{"formula": "tetragonal TaNi3", "case": "-1.2% equibiaxial strain in (100)", "xc": "HSE06", "calculated band-gap energy [eV]": 0.00}
{"formula": "Bi2Si2O7", "sg": "C2/m", "case": "at a pressure of 6 GPa", "xc": "r2SCAN+D3(BJ)-ATM", "calculated band-gap energy [eV]": 3.08}
{"formula": "Ga2B6N5P3", "sg": "P3m1", "xc": "HSE06", "calculated band-gap energy [eV]": 1.20}
{"formula": "SrYAuSTe2", "sg": "Cmcm", "case": "using the SrLaAuSTe2 cell parameters", "xc": "MS2", "calculated band-gap energy [eV]": 1.07}
{"formula": "InAlO3", "sg": "R3m", "case": "at a pressure of 3 GPa", "xc": "HSE06", "calculated band-gap energy [eV]": 4.02}
{"formula": "Zr2SnPtSe8", "sg": "P3m1", "xc": "HSE12", "calculated band-gap energy [eV]": 0.72}
{"formula": "ordered In0.5Ga1.5O3", "sg": "Cm", "observed": "In0.5Ga1.5O3 (alloy): band gap 4.55 eV (film)", "xc": "GW (G0W0 from HSE06)", "calculated band-gap energy [eV]": 4.50}
{"formula": "ordered GaAs0.4Sb0.6", "sg": "Imm2", "case": "using the Al5As2Sb3 cell parameters", "xc": "GAM", "calculated band-gap energy [eV]": 0.00}
{"formula": "Ba2SeH2", "sg": "P-3m1", "case": "using the Sr2SeH2 cell parameters", "xc": "BEEF-vdW", "calculated band-gap energy [eV]": 2.10}
{"formula": "zinc blende magnesium selenide", "observed": "band gap 4.05 eV (zinc blende, 300 K)", "xc": "HSE06", "calculated band-gap energy [eV]": 3.64}
{"formula": "RbTaSe2", "sg": "P-6m2", "xc": "HSE06", "calculated band-gap energy [eV]": 0.97}
{"formula": "IrAgCu2", "sg": "P2/m", "xc": "r2SCAN", "calculated band-gap energy [eV]": 0.00}
{"formula": "V3Si", "sg": "Pm-3m", "observed": "V3Si (phase not stated): band gap 0 eV (a metal, no gap)", "xc": "HSE06", "calculated band-gap energy [eV]": 0.00}
{"formula": "ordered Mg0.25Zn0.75S0.25Te0.75", "sg": "Pm", "xc": "DD-RSH-CAM", "calculated band-gap energy [eV]": 1.89}
{"formula": "La2PdSi3", "sg": "C2", "xc": "HSE06", "calculated band-gap energy [eV]": 0.00}
{"formula": "PbP2Te4", "sg": "R-3m", "xc": "r2SCAN+rVV10", "calculated band-gap energy [eV]": 0.60}
{"formula": "Ga2Se2Te", "sg": "I41md", "case": "uniaxial strain ε = +1% along [001]", "xc": "r2SCAN", "calculated band-gap energy [eV]": 2.12}
{"formula": "Cs3H2F", "sg": "Immm", "case": "+0.75% equibiaxial strain in (001)", "xc": "PBEsol+D3(BJ)", "calculated band-gap energy [eV]": 2.61}
{"formula": "PdTeO3", "sg": "P21/m", "case": "+1% equibiaxial strain in (001)", "xc": "evGW0@r2SCAN", "calculated band-gap energy [eV]": 2.11}
{"formula": "SbScO3", "sg": "R3m", "xc": "vdW-DF-cx", "calculated band-gap energy [eV]": 2.80}
{"formula": "AgCd2AlS4", "sg": "I-42m", "xc": "PBEsol+D3(BJ)+U", "calculated band-gap energy [eV]": 1.24}
{"formula": "rock salt strontium monosulfide", "sg": "Fm-3m", "observed": "band gap 4.3 eV (face-centred cubic)", "xc": "HSE06", "calculated band-gap energy [eV]": 3.47}
{"formula": "CsAgSeF6", "sg": "P312", "case": "using the CsKSeF6 cell parameters", "xc": "TASK", "calculated band-gap energy [eV]": 4.96}
{"formula": "TeS2", "sg": "P-3m1", "xc": "rev-vdW-DF2", "calculated band-gap energy [eV]": 0.17}